Relaxed structures from a DFT study of an O vacancy holding one H in amorphous In-Ge oxide (In:Ge = 5:1)

They can include metastable forms and reference structures, such as a clean host or a free molecule. Learned potentials proposed many of the starting structures, and made any amorphous part.

A periodic cell (Ge10HIn50O94, charge +1), relaxed in r2SCAN:
155
Lattice="12.7731 0 0 0 12.7731 0 0 0 12.7731" pbc="T T T"
In 4.109 2.067 0.012
O 7.831 6.546 0.034
O 12.369 8.923 0.095
O 1.78 6.686 0.217
In 6.133 5.097 0.262
O 4.744 6.798 0.265
O 5.944 1.092 0.358
O 0.514 4.117 0.438
O 4.14 4.183 0.431
H 12.401 1.446 0.511
In 9.374 4.984 0.533
O 3.113 9.413 0.542
O 10.311 3.1 0.732
O 11.033 6.281 0.75
O 6.044 9.008 0.795
O 0.664 11.397 0.761
O 7.636 3.723 0.893
Ge 4.394 8.322 0.989
In 9.214 11.147 1.059
In 8.713 1.856 1.329
In 0.258 6.008 1.413
O 10.126 0.296 1.529
O 9.391 8.987 1.532
In 2.789 11.352 1.669
In 12.081 3.122 1.787
In 7.737 7.672 1.818
In 0.193 9.735 2.021
O 7.467 11.553 2.07
O 1.813 0.546 2.188
In 6.045 0.379 2.309
O 4.233 2.09 2.255
O 5.787 5.222 2.502
O 8.644 5.895 2.51
O 11.193 10.748 2.489
O 0.8 7.792 2.603
In 3.928 4.342 2.712
O 3.962 7.977 2.701
O 4.488 11.789 2.747
O 7.464 1.829 3.067
In 7.499 4.088 3.057
O 12.236 4.898 3.086
In 11.521 12.735 3.086
Ge 2.753 1.621 3.162
O 2.373 5.727 3.191
O 1.811 10.261 3.223
O 2.11 3.239 3.338
O 12.084 1.896 3.382
Ge 2.319 7.462 3.395
O 9.614 3.638 3.527
O 6.912 8.497 3.488
In 10.227 5.601 3.862
In 10.334 9.414 3.871
In 7.082 10.575 3.865
O 10.832 7.482 4.18
In 5.165 7.846 4.492
O 6.371 12.524 4.517
O 3.348 1.092 4.718
In 0.931 4.517 4.673
O 8.98 10.684 4.669
In 4.359 11.983 4.847
O 10.316 0.456 4.93
In 10.647 2.561 4.928
O 0.042 12.305 4.927
O 7.095 3.729 5.044
O 2.95 7.866 5.012
O 12.131 9.545 5.01
O 5.209 9.889 5.066
O 4.451 4.252 5.162
In 1.128 10.462 5.244
In 7.347 1.488 5.397
O 0.698 6.548 5.413
O 6.318 6.526 5.593
O 12.192 3.535 5.846
O 9.299 5.863 5.822
Ge 5.956 4.795 5.857
O 2.867 11.146 5.947
In 11.737 7.798 6.107
Ge 11.529 12.608 6.064
In 3.784 2.514 6.319
O 9.03 2.575 6.424
O 2.044 3.782 6.385
Ge 1.962 7.158 6.537
O 7.313 9.465 6.527
In 8.152 7.484 6.643
O 5.627 1.548 6.673
O 9.862 8.746 6.781
Ge 5.629 9.863 6.828
In 8.933 10.819 6.82
O 1.12 8.658 7.029
O 8.073 0.056 7.124
O 10.926 11.402 7.146
In 0.629 2.43 7.22
In 8.744 4.583 7.324
O 3.332 6.432 7.287
O 5.203 11.5 7.257
O 11.809 1.051 7.36
O 2.466 1.246 7.482
O 6.572 4.546 7.504
O 5.107 8.474 7.667
In 2.914 11.966 7.832
O 0.871 5.944 7.96
O 0.865 11.52 8.082
O 11.351 7.213 8.179
In 6.218 0.3 8.262
In 9.198 1.554 8.267
O 4.099 3.402 8.386
In 2.544 4.805 8.357
O 8.383 6.452 8.473
O 9.999 3.586 8.71
O 8.805 10.276 8.882
In 10.224 8.793 9.013
In 1.062 9.617 8.974
In 11.906 12.231 8.989
O 3.164 10.148 9.054
O 7.313 2.132 9.235
O 1.159 2.947 9.158
Ge 12.596 6.532 9.185
In 5.913 3.755 9.39
O 3.901 0.07 9.52
In 3.05 1.978 9.634
In 4.569 8.594 9.624
O 10.071 0.326 9.702
O 11.754 10.177 9.705
O 0.471 7.845 10.115
O 6.861 12.309 10.084
O 12.035 5.218 10.236
Ge 10.591 4.127 10.264
O 2.419 4.714 10.469
In 7.929 6.574 10.55
In 8.749 11.507 10.495
O 6.539 8.204 10.631
O 3.266 7.538 10.739
O 4.988 2.372 10.829
O 9.664 7.893 10.824
O 6.273 5.174 10.855
In 3.376 11.352 10.926
O 12.567 0.046 11.045
O 11.48 2.791 10.963
O 9.315 4.889 11.142
O 1.496 10.295 11.054
In 6.793 1.26 11.237
In 0.74 3.628 11.173
O 5.008 10.144 11.175
O 2.207 2.082 11.697
In 12.308 10.776 11.749
In 10.734 0.965 11.818
Ge 6.463 9.477 11.85
In 3.317 5.752 11.921
In 1.657 8.376 11.864
O 10.313 11.438 12.032
O 8.665 1.07 12.118
O 7.9 10.388 12.098
In 10.458 8.057 12.683
O 3.176 12.523 12.651
In 1.163 0.562 12.76

A periodic cell (Ge10HIn50O94, charge +1), relaxed in HSE06:
155
Lattice="12.7731 0 0 0 12.7731 0 0 0 12.7731" pbc="T T T"
In 4.111 2.08 0.003
O 7.811 6.536 0.033
O 12.371 8.936 0.076
O 1.754 6.691 0.212
O 5.928 1.077 0.344
In 6.136 5.103 0.261
O 4.716 6.783 0.298
O 0.508 4.116 0.443
O 4.151 4.188 0.405
H 12.348 1.421 0.458
In 9.371 5.004 0.544
O 3.111 9.416 0.55
O 11.044 6.289 0.748
O 0.612 11.414 0.747
O 10.303 3.143 0.794
O 6.029 9.002 0.759
O 7.642 3.741 0.901
Ge 4.389 8.324 0.983
In 9.171 11.113 1.018
In 8.733 1.866 1.306
In 0.259 6.011 1.424
O 9.371 8.998 1.362
O 10.042 0.229 1.56
In 2.786 11.377 1.662
In 12.085 3.142 1.793
In 7.777 7.704 1.784
In 0.182 9.74 1.993
O 7.443 11.517 2.063
O 1.825 0.572 2.163
O 4.219 2.122 2.232
In 6.074 0.369 2.289
O 5.787 5.19 2.498
O 8.658 5.932 2.509
O 0.84 7.813 2.611
O 11.205 10.69 2.606
In 3.932 4.332 2.686
O 3.973 7.996 2.704
O 4.472 11.846 2.746
O 7.482 1.827 3.036
In 7.514 4.096 3.05
Ge 2.763 1.629 3.149
O 12.246 4.914 3.098
In 11.434 12.725 3.086
O 2.397 5.717 3.158
O 1.776 10.325 3.191
O 12.012 1.879 3.338
O 2.111 3.238 3.348
Ge 2.349 7.438 3.391
O 6.931 8.515 3.448
O 9.607 3.708 3.582
In 10.222 5.662 3.873
In 7.105 10.579 3.864
In 10.433 9.477 4.128
O 10.886 7.513 4.254
In 5.213 7.852 4.461
O 6.394 12.533 4.508
O 3.364 1.103 4.699
In 0.939 4.491 4.683
O 8.963 10.697 4.729
In 4.392 12.012 4.842
O 10.293 0.494 4.948
In 10.638 2.587 4.919
O 12.756 12.326 4.906
O 7.069 3.715 5.02
O 2.995 7.826 5.006
O 5.252 9.888 5.064
O 4.451 4.245 5.189
O 12.22 9.546 5.179
In 1.15 10.572 5.191
In 7.339 1.506 5.394
O 0.763 6.51 5.424
O 6.317 6.523 5.582
O 12.22 3.482 5.83
O 9.278 5.862 5.832
Ge 5.958 4.796 5.851
O 2.894 11.175 5.927
Ge 11.504 12.645 6.068
In 11.839 7.757 6.173
In 3.785 2.51 6.324
O 9.019 2.583 6.435
O 2.049 3.759 6.395
Ge 2.033 7.137 6.521
O 7.316 9.438 6.591
O 5.62 1.531 6.662
In 8.189 7.486 6.665
O 9.896 8.749 6.772
Ge 5.63 9.853 6.829
In 8.904 10.834 6.866
O 8.063 0.066 7.135
O 1.159 8.563 7.091
O 10.891 11.438 7.133
In 0.651 2.418 7.233
In 8.731 4.586 7.331
O 3.339 6.388 7.332
O 5.215 11.485 7.265
O 11.852 1.039 7.369
O 2.476 1.23 7.474
O 6.571 4.528 7.492
O 5.058 8.491 7.664
In 2.904 11.951 7.832
O 0.835 5.853 7.972
O 0.865 11.478 8.05
In 6.216 0.299 8.245
O 11.37 7.203 8.197
In 9.159 1.571 8.278
O 4.089 3.388 8.411
In 2.528 4.777 8.378
O 8.369 6.44 8.474
O 9.964 3.593 8.736
O 8.826 10.26 8.894
In 10.247 8.789 9.007
In 1.072 9.593 8.969
In 11.913 12.203 8.958
O 3.15 10.144 9.056
O 7.291 2.138 9.234
O 1.173 2.914 9.177
Ge 12.615 6.503 9.195
In 5.903 3.756 9.39
O 3.853 0.049 9.53
In 3.05 1.956 9.641
In 4.557 8.594 9.62
O 10.066 0.317 9.659
O 11.764 10.164 9.692
O 0.49 7.821 10.109
O 6.873 12.335 10.06
Ge 10.58 4.135 10.277
O 12.019 5.214 10.25
O 2.376 4.742 10.487
In 7.922 6.575 10.55
In 8.74 11.508 10.471
O 6.535 8.209 10.627
O 4.988 2.356 10.827
O 6.288 5.16 10.848
O 3.288 7.551 10.773
O 9.662 7.887 10.797
In 3.352 11.334 10.926
O 12.566 0.03 10.997
O 11.466 2.801 10.977
O 1.484 10.279 11.049
O 4.998 10.148 11.144
In 6.79 1.257 11.235
In 0.736 3.618 11.182
O 9.324 4.907 11.162
In 10.731 0.941 11.726
O 2.208 2.076 11.71
In 12.302 10.784 11.731
Ge 6.444 9.487 11.83
In 3.296 5.757 11.935
In 1.656 8.374 11.859
O 10.299 11.457 12.003
O 8.682 1.133 12.089
O 7.843 10.449 12.065
In 10.49 8.037 12.632
O 3.136 12.495 12.638
In 1.143 0.563 12.757

A periodic cell (Ge10In50O95), relaxed in r2SCAN:
155
Lattice="12.7731 0 0 0 12.7731 0 0 0 12.7731" pbc="T T T"
In 4.131 2.03 0.011
O 7.818 6.567 0.033
O 12.374 8.931 0.053
O 1.762 6.682 0.203
In 6.117 5.106 0.265
O 4.729 6.78 0.265
O 6.027 1.129 0.382
O 0.514 4.111 0.42
O 4.134 4.166 0.414
O 3.138 9.41 0.51
In 9.35 5.025 0.552
O 12.144 1.115 0.737
O 0.817 11.304 0.684
O 10.238 3.169 0.789
O 11.022 6.316 0.75
O 6.054 8.984 0.768
O 7.595 3.751 0.909
Ge 4.402 8.312 0.976
In 9.131 11.163 1.075
In 8.648 1.89 1.306
In 0.243 5.989 1.406
O 9.4 9.015 1.548
In 12.068 3.062 1.726
In 2.823 11.343 1.658
In 7.742 7.695 1.821
O 9.729 0.228 1.872
In 0.233 9.742 1.986
O 7.301 11.401 2.027
O 1.819 0.519 2.193
O 4.219 2.082 2.233
In 6.069 0.348 2.324
O 11.272 10.813 2.416
O 5.753 5.233 2.519
O 8.626 5.917 2.515
O 0.786 7.791 2.579
In 3.903 4.331 2.684
O 3.953 7.977 2.685
In 11.579 0.098 2.846
O 4.471 11.823 2.769
O 7.381 1.87 3.107
In 7.471 4.111 3.085
O 12.213 4.904 3.07
O 2.35 5.724 3.147
Ge 2.754 1.604 3.155
O 1.851 10.228 3.212
O 2.119 3.228 3.345
Ge 2.305 7.459 3.371
O 12.095 1.985 3.452
O 6.884 8.467 3.492
O 9.56 3.675 3.579
In 10.394 9.484 3.793
In 10.227 5.621 3.855
In 7.082 10.536 3.895
O 10.771 7.524 4.181
In 5.143 7.823 4.488
O 6.399 12.493 4.537
In 0.887 4.49 4.649
O 3.364 1.096 4.715
O 8.992 10.657 4.653
O 0.03 12.332 4.837
O 10.274 0.494 4.904
In 10.634 2.577 4.927
In 4.382 11.991 4.864
O 2.944 7.826 4.995
O 12.159 9.543 4.97
O 7.099 3.77 5.086
O 5.195 9.866 5.077
O 4.444 4.263 5.195
In 1.119 10.526 5.202
In 7.362 1.495 5.378
O 0.677 6.533 5.385
O 6.307 6.54 5.62
O 9.306 5.886 5.83
O 12.155 3.582 5.881
Ge 5.943 4.812 5.892
O 2.873 11.15 5.932
Ge 11.511 12.63 5.966
In 11.722 7.819 6.084
In 3.785 2.509 6.317
O 9.017 2.59 6.443
O 2.034 3.769 6.365
Ge 1.938 7.133 6.514
O 7.325 9.487 6.511
In 8.16 7.502 6.635
O 5.634 1.538 6.665
O 9.867 8.763 6.803
Ge 5.638 9.854 6.829
In 8.959 10.832 6.806
O 1.1 8.627 7.014
O 8.087 0.058 7.123
O 10.956 11.408 7.071
In 0.615 2.436 7.205
O 11.827 1.039 7.309
In 8.737 4.592 7.317
O 3.313 6.433 7.287
O 5.211 11.492 7.26
O 2.464 1.241 7.481
O 6.562 4.568 7.54
O 5.157 8.457 7.679
In 2.921 11.958 7.822
O 0.851 5.909 7.935
O 0.88 11.48 8.017
O 11.349 7.214 8.164
In 6.242 0.295 8.256
In 9.216 1.558 8.265
In 2.535 4.791 8.341
O 4.094 3.39 8.392
O 8.388 6.47 8.471
O 9.989 3.601 8.721
In 1.076 9.598 8.941
O 8.829 10.312 8.884
In 11.931 12.222 8.922
In 10.221 8.797 9.008
O 3.185 10.132 9.026
O 1.155 2.946 9.145
O 7.321 2.133 9.235
Ge 12.593 6.526 9.161
In 5.907 3.744 9.402
O 3.893 0.058 9.517
In 3.038 1.962 9.63
In 4.575 8.584 9.62
O 10.116 0.33 9.678
O 11.76 10.176 9.68
O 0.494 7.83 10.083
O 6.889 12.312 10.085
O 12.028 5.234 10.232
Ge 10.585 4.143 10.272
O 2.412 4.715 10.454
In 7.931 6.572 10.546
In 8.798 11.541 10.504
O 6.545 8.201 10.62
O 3.279 7.532 10.744
O 4.998 2.344 10.832
O 9.659 7.906 10.823
O 6.271 5.172 10.857
In 3.38 11.34 10.92
O 12.649 0.014 10.952
O 11.483 2.817 10.971
O 1.514 10.273 11.005
In 6.832 1.264 11.236
In 0.739 3.624 11.162
O 9.31 4.906 11.151
O 5.031 10.154 11.153
O 2.204 2.075 11.692
In 12.326 10.789 11.715
In 10.819 0.967 11.824
In 1.652 8.371 11.848
Ge 6.478 9.478 11.833
In 3.3 5.739 11.919
O 8.724 1.07 12.091
O 7.926 10.377 12.077
O 10.339 11.476 12.084
O 3.254 12.543 12.642
In 1.19 0.521 12.731
In 10.459 8.09 12.678

A periodic cell (Ge10HIn50O94, charge -1), relaxed in r2SCAN:
155
Lattice="12.7731 0 0 0 12.7731 0 0 0 12.7731" pbc="T T T"
In 1.291 0.615 0.108
O 1.691 6.669 0.135
O 4.813 6.667 0.143
O 12.389 9.099 0.167
O 5.61 0.709 0.34
In 4.123 2.186 0.311
O 3.997 4.305 0.411
O 3.163 9.306 0.384
O 0.576 4.11 0.454
H 12.555 1.505 0.58
In 9.233 5.03 0.592
O 6.052 8.973 0.65
O 10.278 3.232 0.776
O 10.998 6.257 0.84
Ge 4.44 8.196 0.823
O 7.486 3.743 0.905
In 9.222 11.195 1.081
O 10.359 0.373 1.378
In 8.87 1.924 1.544
In 0.312 5.988 1.51
O 9.354 8.985 1.476
O 0.697 11.733 1.633
O 2.627 1.402 1.662
In 7.685 7.683 1.652
In 2.889 11.084 1.693
In 12.072 3.176 1.76
O 7.498 11.664 2.074
O 5.106 2.789 2.347
In 0.065 9.743 2.33
In 5.983 0.541 2.383
O 8.397 5.886 2.476
O 11.006 10.787 2.497
In 3.763 4.473 2.611
O 0.598 7.772 2.595
O 4.064 8.042 2.553
O 4.518 11.729 2.737
In 11.876 12.726 2.852
In 6.944 3.977 2.979
O 2.272 5.982 2.969
O 12.155 4.884 3.127
O 2.066 9.713 3.144
O 7.573 1.752 3.152
O 5.451 5.577 3.214
Ge 2.316 7.814 3.198
Ge 2.16 1.524 3.442
O 11.972 1.947 3.365
O 9.388 3.659 3.445
O 7.024 8.494 3.41
O 2.158 3.37 3.54
In 10.038 5.605 3.75
In 6.957 10.594 3.771
In 10.157 9.427 3.856
O 10.709 7.489 4.079
In 5.352 7.479 4.205
O 6.313 12.54 4.545
O 3.638 1.258 4.558
In 0.832 4.519 4.724
O 12.211 9.521 4.701
O 8.823 10.664 4.71
In 10.472 2.634 4.82
In 4.292 12.008 4.804
O 10.084 0.574 4.905
O 3.043 7.758 4.906
O 12.647 12.382 4.925
O 6.791 3.633 5.037
O 5.237 9.774 4.962
In 7.312 1.472 5.463
O 0.669 6.495 5.572
In 0.816 10.661 5.735
O 11.911 3.733 5.82
O 9.387 5.869 5.814
O 6.424 6.529 5.772
In 11.706 7.748 5.946
O 2.779 11.154 5.851
Ge 11.316 0.026 5.994
Ge 6.03 4.805 6.1
O 4.334 4.513 6.171
Ge 2.021 7.387 6.314
In 3.75 2.431 6.354
O 8.98 2.645 6.483
O 1.876 3.619 6.484
In 8.199 7.483 6.588
O 9.942 8.744 6.683
O 7.307 9.401 6.685
Ge 5.592 9.754 6.703
O 5.655 1.557 6.826
In 8.907 10.807 6.83
O 1.033 8.776 6.883
O 10.927 11.453 7.033
O 8.074 0.025 7.191
O 5.199 11.397 7.244
O 11.658 1.154 7.363
In 8.99 4.651 7.403
O 2.611 1.092 7.515
In 0.095 2.99 7.513
O 6.869 4.556 7.649
O 4.931 8.428 7.555
O 2.825 6.785 7.695
In 3.038 11.866 7.806
O 0.848 11.426 7.903
O 11.538 7.174 8.086
In 2.644 4.814 8.188
O 0.51 5.088 8.176
In 6.201 0.225 8.339
In 9.185 1.554 8.295
O 8.687 6.638 8.485
O 4.037 3.297 8.659
O 10.192 3.567 8.763
In 10.226 8.609 8.941
In 1.015 9.515 8.94
O 8.905 10.197 8.861
In 11.932 12.268 8.899
O 3.088 10.099 9.031
Ge 12.596 6.3 9.189
O 7.341 2.034 9.32
O 0.813 2.426 9.354
In 5.983 3.652 9.382
In 2.823 1.793 9.541
In 4.566 8.52 9.538
O 3.996 0.029 9.616
O 11.759 10.146 9.591
O 10.099 0.296 9.724
O 0.581 7.668 9.984
O 6.892 12.284 10.165
O 2.226 4.743 10.335
Ge 10.554 4.087 10.422
In 8.773 11.44 10.445
O 11.87 5.3 10.484
O 6.244 5.38 10.51
In 7.993 6.63 10.508
O 6.611 8.26 10.478
O 3.294 7.57 10.766
O 9.772 7.892 10.866
In 3.345 11.253 10.902
O 5.023 10.114 11.026
O 1.397 10.242 11.013
O 11.421 2.751 11.135
In 0.743 3.52 11.205
O 9.152 4.769 11.153
O 12.58 12.754 11.161
In 6.789 1.189 11.434
O 5.514 2.859 11.373
O 2.365 2.029 11.64
In 12.216 10.733 11.625
Ge 6.481 9.495 11.727
In 3.2 5.735 11.819
In 1.602 8.359 11.84
In 10.698 0.886 11.907
O 10.274 11.398 12.017
O 7.902 10.388 12.068
O 8.635 1.097 12.323
In 6.079 4.79 12.514
O 7.768 6.499 12.683
In 10.546 8.049 12.747
O 2.902 12.121 12.664

A periodic cell (Ge10HIn50O94, charge -1), relaxed in HSE06:
155
Lattice="12.7731 0 0 0 12.7731 0 0 0 12.7731" pbc="T T T"
In 1.335 0.653 0.123
O 1.648 6.677 0.099
O 4.801 6.686 0.13
O 12.393 9.099 0.099
O 5.646 0.737 0.341
In 4.167 2.221 0.342
O 4.01 4.331 0.419
O 3.179 9.29 0.375
H 12.543 1.452 0.52
O 0.566 4.082 0.484
In 9.229 5.039 0.611
O 6.066 8.975 0.632
O 10.266 3.244 0.838
O 11.035 6.235 0.791
Ge 4.466 8.206 0.833
O 7.474 3.784 0.907
In 9.255 11.131 1.068
O 9.378 8.993 1.252
O 10.368 0.284 1.355
In 8.912 1.869 1.509
In 0.326 5.982 1.518
O 2.647 1.444 1.637
In 7.762 7.736 1.624
O 0.687 11.714 1.571
In 2.898 11.068 1.661
In 12.056 3.202 1.801
O 7.541 11.602 2.095
In 0.068 9.704 2.177
In 6.046 0.465 2.349
O 5.094 2.799 2.355
O 8.456 5.955 2.441
In 3.759 4.468 2.628
O 0.573 7.767 2.615
O 4.081 8.053 2.554
O 11.062 10.709 2.602
O 4.498 11.747 2.709
In 11.93 12.695 2.813
O 2.292 6.011 2.884
In 6.924 3.904 2.959
O 7.601 1.726 3.076
O 12.157 4.898 3.149
O 2.04 9.699 3.06
O 5.465 5.543 3.213
Ge 2.313 7.819 3.177
O 11.843 1.907 3.324
Ge 2.116 1.524 3.415
O 7.014 8.502 3.367
O 2.14 3.386 3.55
O 9.355 3.728 3.515
In 10.011 5.656 3.775
In 6.997 10.574 3.806
O 10.665 7.539 4.12
In 5.393 7.438 4.154
In 10.324 9.547 4.184
O 6.314 12.556 4.517
O 3.578 1.251 4.554
In 10.429 2.647 4.831
In 0.815 4.496 4.754
O 8.816 10.7 4.794
In 4.288 12.034 4.763
O 3.024 7.747 4.871
O 12.563 12.284 4.907
O 10.034 0.618 4.999
O 6.822 3.592 5.018
O 12.247 9.41 4.973
O 5.265 9.805 4.962
In 7.286 1.46 5.504
O 0.681 6.468 5.604
O 6.445 6.496 5.742
O 11.919 3.675 5.82
In 0.838 10.646 5.807
O 2.784 11.199 5.829
O 9.461 5.895 5.88
Ge 11.3 0.027 6.005
In 11.652 7.592 6.005
O 4.347 4.444 6.052
Ge 6.027 4.768 6.056
In 3.719 2.423 6.33
Ge 2.056 7.36 6.311
O 8.952 2.652 6.529
O 1.868 3.617 6.508
In 8.181 7.479 6.627
O 9.914 8.74 6.706
O 7.289 9.396 6.719
Ge 5.579 9.768 6.703
O 5.611 1.538 6.82
In 8.841 10.848 6.902
O 1.194 8.763 6.953
O 10.862 11.487 7.062
O 8.009 0.049 7.225
O 5.194 11.399 7.26
O 11.76 1.117 7.355
In 8.95 4.649 7.425
O 2.615 1.099 7.533
In 0.111 2.96 7.512
O 6.827 4.527 7.619
O 2.923 6.674 7.605
O 4.907 8.459 7.563
In 3.043 11.877 7.79
O 0.853 11.413 7.897
O 11.514 7.174 8.117
In 2.583 4.794 8.243
O 0.476 5.099 8.182
In 9.104 1.577 8.334
In 6.135 0.247 8.363
O 8.619 6.583 8.483
O 4.018 3.328 8.681
O 10.133 3.566 8.802
In 10.255 8.671 8.93
In 1.052 9.516 8.941
O 8.896 10.216 8.896
In 11.925 12.269 8.884
O 3.107 10.137 9.043
Ge 12.578 6.299 9.21
O 7.284 2.073 9.327
O 0.84 2.481 9.361
In 5.951 3.695 9.393
In 2.826 1.804 9.544
In 4.581 8.537 9.545
O 4 0.049 9.608
O 11.784 10.14 9.558
O 10.071 0.312 9.693
O 0.585 7.666 9.97
O 6.886 12.346 10.166
Ge 10.543 4.086 10.441
O 2.19 4.768 10.376
O 11.851 5.299 10.487
O 6.251 5.396 10.519
In 7.994 6.641 10.511
O 6.622 8.284 10.481
In 8.748 11.483 10.451
O 3.301 7.554 10.732
O 9.79 7.873 10.799
In 3.359 11.273 10.886
O 5.017 10.117 11.028
O 1.411 10.237 11.003
O 12.56 12.738 11.053
O 11.418 2.759 11.159
In 0.742 3.515 11.232
O 9.162 4.78 11.187
In 6.804 1.24 11.436
O 5.523 2.888 11.394
O 2.379 2.038 11.633
In 12.226 10.739 11.574
Ge 6.482 9.516 11.724
In 3.189 5.745 11.843
In 1.636 8.355 11.801
In 10.72 0.854 11.86
O 10.284 11.391 11.98
O 7.853 10.472 12.056
O 8.669 1.134 12.282
In 6.088 4.838 12.523
O 2.889 12.109 12.647
O 7.769 6.515 12.674
In 10.588 7.991 12.659

A periodic cell (Ge10HIn50O94, charge +1), relaxed in r2SCAN:
155
Lattice="12.7731 0 0 0 12.7731 0 0 0 12.7731" pbc="T T T"
In 4.221 1.981 0.049
O 1.717 6.626 0.108
O 12.426 8.97 0.063
In 1.106 0.714 0.209
O 4.217 4.206 0.33
O 4.72 6.697 0.378
O 3.198 9.451 0.403
O 6.208 1.114 0.509
O 0.603 4.069 0.518
In 9.312 5.034 0.628
O 6.112 8.982 0.673
O 10.144 3.143 0.91
O 11.063 6.217 0.853
Ge 4.455 8.333 0.873
O 0.758 11.392 0.864
H 10.475 0.55 1.143
O 7.419 3.89 1.058
In 9.175 11.069 1.068
In 8.418 1.979 1.293
In 0.378 5.967 1.544
O 9.511 8.962 1.513
In 12.037 3.082 1.722
In 7.784 7.754 1.716
In 2.815 11.307 1.692
O 9.848 0.334 1.854
In 0.152 9.759 2.102
O 7.463 11.382 2.15
O 4.193 2.247 2.193
In 6.13 0.264 2.421
O 1.845 0.567 2.385
In 3.747 4.582 2.422
O 8.55 5.963 2.527
O 11.176 10.861 2.453
O 0.629 7.811 2.587
O 4.077 8.162 2.603
O 4.481 11.802 2.764
O 2.327 6.048 2.92
O 12.202 4.826 3.134
O 5.506 5.498 3.098
O 2.027 9.836 3.146
Ge 2.831 1.736 3.224
O 7.379 1.859 3.162
In 7.3 4.247 3.207
Ge 2.326 7.904 3.206
In 11.555 12.742 3.258
O 11.972 1.949 3.404
O 2.192 3.384 3.45
O 7.065 8.411 3.495
O 9.38 3.747 3.612
In 10.204 5.635 3.821
In 10.336 9.424 3.809
In 7.109 10.46 4.013
In 5.327 7.446 4.202
O 10.839 7.5 4.151
O 6.383 12.452 4.59
O 3.548 1.178 4.724
O 9.067 10.734 4.659
In 0.837 4.463 4.756
O 12.236 9.58 4.789
In 4.356 11.916 4.847
In 10.501 2.647 4.884
O 3.047 7.792 4.897
O 10.27 0.536 4.994
O 5.215 9.726 5.002
O 0.032 12.453 5.043
O 6.704 3.649 5.097
In 7.268 1.51 5.448
O 0.711 6.465 5.569
In 0.94 10.634 5.704
O 9.312 5.885 5.8
O 6.399 6.514 5.752
O 11.922 3.745 5.886
O 2.872 11.124 5.933
In 11.794 7.829 6.02
Ge 11.497 0.049 6.154
O 4.281 4.527 6.181
Ge 5.972 4.828 6.182
Ge 2.048 7.364 6.311
O 7.391 9.498 6.408
In 3.74 2.424 6.484
O 8.971 2.656 6.463
O 1.879 3.607 6.468
In 8.207 7.521 6.591
O 9.973 8.755 6.737
Ge 5.665 9.734 6.731
O 5.658 1.518 6.838
In 9.035 10.818 6.815
O 1.059 8.743 6.889
O 8.148 0.03 7.13
O 11.027 11.464 7.125
O 5.258 11.365 7.268
In 8.954 4.673 7.401
O 11.709 1.208 7.479
O 2.621 1.095 7.628
In 0.154 3.023 7.584
O 6.827 4.567 7.713
O 2.954 6.822 7.656
O 5.313 8.372 7.696
O 0.908 11.387 7.889
In 3.073 11.867 7.888
O 11.583 7.214 8.113
In 9.25 1.56 8.246
In 2.693 4.86 8.181
O 0.578 5.134 8.189
In 6.307 0.166 8.289
O 8.654 6.625 8.479
O 4.042 3.328 8.617
O 10.198 3.634 8.76
O 8.908 10.19 8.848
In 10.286 8.65 8.971
In 1.083 9.531 8.962
O 3.153 10.051 9.026
In 12.049 12.206 8.96
Ge 12.671 6.359 9.188
O 7.426 2.04 9.286
O 0.922 2.513 9.415
In 5.969 3.599 9.417
In 4.596 8.582 9.572
O 10.137 0.28 9.662
In 2.931 1.815 9.656
O 11.814 10.132 9.71
O 3.955 12.739 9.686
O 0.739 7.679 9.961
O 7.005 12.198 10.098
O 2.313 4.785 10.345
Ge 10.58 4.227 10.384
O 11.88 5.445 10.49
In 7.992 6.613 10.496
In 8.912 11.408 10.46
O 6.605 8.218 10.563
O 6.281 5.235 10.678
O 3.438 7.614 10.897
O 9.731 7.899 10.854
O 12.658 0.016 10.975
O 5.202 2.307 10.97
O 1.513 10.277 11.035
O 5.097 10.195 11.075
In 3.374 11.306 11.077
O 11.469 2.939 11.154
In 0.803 3.608 11.233
O 9.186 4.837 11.199
In 6.914 1.13 11.262
In 10.822 1.005 11.589
Ge 6.531 9.504 11.749
O 2.313 2.1 11.777
In 3.29 5.741 11.828
In 1.661 8.359 11.848
In 12.371 10.826 11.784
O 7.99 10.368 12.075
O 10.376 11.539 12.141
O 8.795 1.143 12.153
In 6.152 5.135 12.749
In 10.614 7.964 12.674
O 7.825 6.566 12.753
O 3.203 12.566 12.762
